{"formula": "YAsS4", "sg": "P-1", "xc": "r2SCAN+rVV10", "hole mass 9° off the (010) normal [m₀]": 0.95, "hole band mass in a direction inclined at 8° to [001] [m₀]": 3.2, "valence-band hole effective mass at an angle of 6° to a [m₀]": 6.7}
{"formula": "Ba3Sr2Al5Sn", "sg": "P-6m2", "xc": "r2SCAN", "ωp [eV]": 2.37, "RMS Fermi velocity [×10⁵ m/s]": 4.02, "product of resistivity and mean free path [×10⁻¹⁶ Ω m²]": 38.3, "lowest Drude plasma frequency [eV]": 2.09, "Drude plasma energy (maximum over directions) [eV]": 2.85, "product of resistivity and electron mean free path along the most favourable axis [×10⁻¹⁶ Ω m²]": 26.9}
{"formula": "Ca2MgPoO6", "sg": "P21/c", "xc": "r2SCAN", "conduction-band density-of-states effective mass [m₀]": 0.75, "effective density of states in the conduction band at 300 K [per cm³]": 1.6e+19, "energy separation to the next conduction band [eV]": 0.61, "effective mass of holes [m₀]": 6.1, "m*_DOS,h [m₀]": 8.2, "effective density of states in the valence band at 300 K [per cm³]": 5.9e+20}
{"formula": "Sc8P3Te3S", "sg": "R-3m", "xc": "r2SCAN", "magnitude of e²qQ/h at the S site [MHz]": 1.11, "highest ν_NQR(S) [MHz]": 0.553}